HSE12s run on Na2SrSnTe4 (I-42m) finished: computed electronic band gap = 1.16 eV
HSEsol run on Ta2WSiC4 (P3m1), -1.6% biaxial strain in the (0001) plane finished: computed electronic band gap = 0.00 eV
HSE06 run on TaVIr2 (I-4m2), lattice fixed to that of TaCoIr2 finished: computed electronic band gap = 0.00 eV
HSE06 run on A15 Ta3Au, (001) in-plane biaxial strain of -1% finished: computed electronic band gap = 0.00 eV; vs experiment: unstrained Ta3Au (A15, Pm-3n): band gap = 0 eV (a metal, no gap)
r2SCAN+rVV10 run on CaPd2Sn (R-3m) finished: computed electronic band gap = 0.00 eV
HSE06 run on MgZnSSe (P-4m2), +3% biaxial strain in the (001) plane finished: computed electronic band gap = 3.07 eV
AM05 run on Cu2CaSnSSe3 (Cm) finished: computed electronic band gap = 0.46 eV
HSEsol+SOC run on ordered GeS0.2Se0.6Te0.2 (R3m) finished: computed electronic band gap = 0.51 eV